DFT results

According to r2SCAN+rVV10, Zn3Al2As4 (zinc aluminum arsenide) (space group P-42m) has an E_f of -0.3 eV/atom.
According to RPBE, the Pd-Pt-Ag-Au compound PdPt2Ag12Au21 (space group P-3m1) (remark: on (0001)) has an E_pzc from RPBE of 0.43 V and a Cdl (RPBE) of 13.0 μF/cm².